- gas-phase reaction GaMe2(NiPr2) → GaHMe2 + iPrN=CMe2: transition-state theory on ωB97M(2)//PBE0-D3(BJ) (remark: not checked against measurements) log10 of the high-pressure-limit rate constant in s⁻¹ at 200 °C -2.4, log10 of the high-pressure-limit rate constant in s⁻¹ at 300 °C 0.4, log10 of the high-pressure-limit rate constant in s⁻¹ at 400 °C 2.4